Computed values

Task: estimate the r2SCAN+U+rVV10 and HSE06 result for CrOCl (#59).
Answer: strongest infrared line wavenumber 524 cm-1, intensity of the strongest IR band 798 km/mol, total intensity of the IR-active modes 1535 km/mol and highest polar LO phonon frequency 699 cm-1

Task: estimate the r2SCAN+U and HSE06 result for CrO(PO4) (Pnma).
Answer: strongest infrared line wavenumber 949 cm-1, intensity of the strongest IR band 2542 km/mol, total intensity of the IR-active modes 8052 km/mol and highest polar LO phonon frequency 1189 cm-1